(111) Ni3Si surface (Pm-3m), 10.1 Å thick by DFT (PBE) → density of states within about 0.2 eV of the Fermi level 0.956 states/eV per atom
CoPtGeSi (Pmn21) by r2SCAN meta-GGA → density of states within about 0.2 eV of the Fermi level 0.181 states/eV per atom
NaZnSb, (100) surface slab, thickness: approx. 11 Å by WC → density of states within about 0.2 eV of the Fermi level 0.077 states/eV per atom
NaTiWO4 (P3m1), sheet, 2 layers by DFT-LDA → density of states within about 0.2 eV of the Fermi level 0.471 states/eV per atom, spin polarisation near the Fermi level 27.43 %, largest spin moment on one atom 0.557 μB
TiW2 (Cmmm) by DFT (PBE) → density of states within about 0.2 eV of the Fermi level 0.978 states/eV per atom
TaN, (11-20) film, about 9 Å thick, with W for the outermost Ta by RPBE → density of states within about 0.2 eV of the Fermi level 0.450 states/eV per atom
(10-10) LiAuSn2 surface (P-3m1), 11.2 Å thick by DFT-LDA (remark: doubtful) → density of states within about 0.2 eV of the Fermi level 0.391 states/eV per atom
(010) beta-WP2 surface, 11.1 Å thick by DFT-LDA → density of states within about 0.2 eV of the Fermi level 0.385 states/eV per atom